- ordered In0.25Al0.75P0.5Sb0.5 [R3m, No. 160], +0.5% equibiaxial strain in (0001): GGA-PBEsol energy relative to the unstrained cell 0.511 meV/atom, mean in-plane stress, positive in tension 0.643 GPa
- Ag2CdGeS4 [I-4, No. 82], +0.75% equibiaxial strain in (001): PBEsol+D3(BJ) energy relative to the unstrained cell 0.344 meV/atom, mean in-plane stress, positive in tension 0.354 GPa
- Mg2CdZnO4 [R-3m], +1% uniaxial strain along [0001]: MACE-MPA-0 (machine-learned potential) energy relative to the unstrained cell 0.749 meV/atom, uniaxial stress, positive in tension 2.242 GPa
- YAgSeS [P3m1, No. 156], (0001)-plane biaxial strain: +1%, cell clamped out of plane: GGA-PBEsol energy relative to the unstrained cell 2.229 meV/atom, mean in-plane stress, positive in tension 1.477 GPa